Ga on As's site near the interface of Al2O3 on cation-terminated In0.5Ga0.5As(001), 8.0 Å into the In0.5Ga0.5As from interface 1, the upper cation-terminated (001) face of In0.5Ga0.5As against Al2O3, at a site bonded to 2 Ga + 2 In | HSE06 hybrid DFT (remark: one site in one model; one charge is only metastable; this method missed its lab check) | Franck–Condon (vertical) charge transition level, +2 → +1, above the In₀.₅Ga₀.₅As valence band edge: -0.10 eV | relaxation energy after the vertical transition from charge +2 to +1: 0.24 eV | mass-weighted displacement ΔQ between charge states +2 and +1: 3.8 amu^½ Å